With r²SCAN+rVV10, we obtain for a surface O atom (bonded to H and In, and to Al of the adsorbate; 0.3 Å above the adsorbate-free surface's top heavy atom) beside the adsorbed product of the step O-AlEt2* + H2O → O-AlEt(OH)* + C2H6 (earlier: AlEt3 monomer binds at O-H and loses Et as C2H6) on amorphous InGaZnO4 with 6.9 OH per nm² (coverage 0.86 per nm²) (remark: one small patch, and a learned potential made the glass; the surface is metastable, as it has a lower form; the product may have lower forms) a r(O-H) of 0.96 Å, a r(O-In) of 2.18 Å and a surface–adsorbate O–Al bond length of 1.83 Å.